Computed values

DFT (LDA) run on TiCoAl (I4mm) finished: electronic DOS in a window of about ±0.4 eV centered on the Fermi energy = 0.969 states/eV per atom
DFT (PBEsol) run on SrPt2In2 (P-1), Al substituting for In (4-fold site), 1 in 12 finished: electronic DOS in a window of about ±0.4 eV centered on the Fermi energy = 0.477 states/eV per atom
hybrid DFT (HSE06) run on Y4SiSbTe2 (P2/m), P substituting for Te (site 2 of 2), 8.33% P finished: electronic DOS in a window of about ±0.4 eV centered on the Fermi energy = 0.215 states/eV per atom
SOGGA11 run on Ba2Mn2CoNiP4 (C222) finished: electronic DOS in a window of about ±0.4 eV centered on the Fermi energy = 0.616 states/eV per atom, energy relative to the composition-weighted average of BaMnCoP2 and BaMnNiP2 in their I-4m2 forms = -8.821 meV/atom
r2SCAN+SOC run on Ca2Pt3AuGe4 (P-4m2) finished: electronic DOS in a window of about ±0.4 eV centered on the Fermi energy = 0.392 states/eV per atom
DFT (r2SCAN) run on Ni4Si (I4/m) finished: electronic DOS in a window of about ±0.4 eV centered on the Fermi energy = 1.140 states/eV per atom
DFT (PBEsol) run on Hf3Ni4Si4 (Immm), neutral Ni vacancy, periodic cell with 33 atoms finished: electronic DOS in a window of about ±0.4 eV centered on the Fermi energy = 0.402 states/eV per atom
MS0 run on Ca2BN (C2/m), neutral Ca self-interstitial, periodic cell with 24 atoms finished: electronic DOS in a window of about ±0.4 eV centered on the Fermi energy = 0.325 states/eV per atom
MS1 run on PdNiGe (P31m) finished: electronic DOS in a window of about ±0.4 eV centered on the Fermi energy = 0.304 states/eV per atom
vdW-DF3-opt2 run on Ca3Pt2Ga4 (C2/m) finished: electronic DOS in a window of about ±0.4 eV centered on the Fermi energy = 0.508 states/eV per atom
BEEF-vdW run on Hf2CSi (P63/mmc), Ge substituting for Si, 1 in 8 finished: electronic DOS in a window of about ±0.4 eV centered on the Fermi energy = 0.356 states/eV per atom
DFT (r2SCAN) run on BaPd6Ge4 (P-6m2), Zn substituting for Ge (9-fold site), 1 in 12 finished: electronic DOS in a window of about ±0.4 eV centered on the Fermi energy = 0.385 states/eV per atom